- tetragonal Cs₃BrI₂ [I4/mmm]: DFT (r2SCAN) electron effective mass m* 0.38 m0
- trigonal PbZnSeTe [P3m1]: WC electron effective mass m* 0.35 m0
- rhombohedral Li₂TaNbO₆ [R3], -1% equibiaxial strain in (0001): DFT-PBEsol (remark: doubtful) electron effective mass m* 1.23 m0
- ordered Cd₀.₅Zn₀.₅Cl₂, ultrathin sheet: DFT-PBE electron effective mass m* 0.45 m0
- trigonal W₃MoSe₆Te₂ [P3m1], +1.5% (0001) biaxial strain, out-of-plane dimension fixed: PBE+D3(BJ) (remark: doubtful) electron effective mass m* 0.70 m0
- Ba3ZrSn2O9 [P4/mmm]: DFT (r2SCAN) electron effective mass m* 0.28 m0
- rhombohedral NaLiNb₂O₆ [R3], +1.5% uniaxial deformation along [0001]: DFT (LDA) (remark: doubtful: the result may have an error that comes from the set-up or the analysis) electron effective mass m* 1.28 m0
- spinel ZnIn₂O₄, -1% uniaxial deformation along [111]: DFT-PBE electron effective mass m* 0.17 m0
- HfZr3O8 [P-4m2], -1.5% biaxial strain in the (001) plane: DFT-PBE electron effective mass m* 0.95 m0
- Ca2ScNbO6 [P4/mmm]: DFT-PBE (remark: doubtful) electron effective mass m* 0.43 m0
- BiPTa₂O₄S₄, ultrathin sheet: LAK electron effective mass m* 0.72 m0
- monoclinic Mo₄S₆SeTe [Pm], pressure: 2 GPa: GLLB-SC (remark: doubtful) electron effective mass m* 0.69 m0
- monoclinic SnWO₅ [Pm], -1.5% equibiaxial strain in (001): DFT-PBEsol (remark: doubtful) electron effective mass m* 0.54 m0
- ZrGeSi2O8 [P3m1]: DFT (r2SCAN) electron effective mass m* 0.65 m0
- ordered W₀.₅Mo₀.₅S₂, ultrathin sheet, +0.5% equibiaxial in-plane strain: DFT (r2SCAN) electron effective mass m* 0.36 m0
- trigonal YScInN₃ [P3m1], -2% uniaxial deformation along [0001]: DFT-PBEsol electron effective mass m* 0.47 m0